First-principles data

Within G0W0@ωB97X-D3(BJ)//ωB97X-D3(BJ), gaseous Hf(EtCp) (name: (ethylcyclopentadienyl)hafnium) (remark: not checked against measurements) is found to have an ionisation energy of occupied level 19, counted from the highest, degenerate levels grouped of 27.2 eV.
Within G0W0@ωB97X-D3(BJ)//ωB97X-D3(BJ), gaseous Ta(NEt2)2 (name: bis(diethylamido)tantalum) (remark: not checked against measurements) is found to have an ionisation energy of occupied level 19, counted from the highest, degenerate levels grouped of 20.8 eV, an ionisation energy of occupied level 20, counted from the highest, degenerate levels grouped of 22.8 eV, an ionisation energy of occupied level 21, counted from the highest, degenerate levels grouped of 24.3 eV and an ionisation energy of occupied level 22, counted from the highest, degenerate levels grouped of 27.3 eV.